First-principles data

We ran r2SCAN+U+rVV10 on NiMn3O8 (space group R-3m, No. 166) and found that its formation energy is -1.5 eV per atom.
When Tl2PbUSe4 (space group P2/m, No. 10) is calculated with r2SCAN+rVV10, the formation energy is -0.9 eV per atom.
We ran DFT (r2SCAN) on KPuO2(NO3)3 (space group C2/c, No. 15) and found that its formation energy is -1.2 eV per atom.
We ran r2SCAN+rVV10 on C9H14O2 (space group P21, No. 4) and found that its formation energy is -0.3 eV per atom.
When La3ScIn4 (space group P4/mmm, No. 123) is calculated with DFT (r2SCAN), the formation energy is -0.6 eV per atom.
We ran DFT (r2SCAN) on Y2Ir3CuSi4 (space group P-4m2, No. 115) and found that its formation energy is -1.0 eV per atom.
When La6TcO12 (space group R-3, No. 148) is calculated with DFT (r2SCAN), the formation energy is -3.3 eV per atom.
When BaCaAgF7 (space group P21/c, No. 14) is calculated with DFT (r2SCAN), the formation energy is -3.0 eV per atom.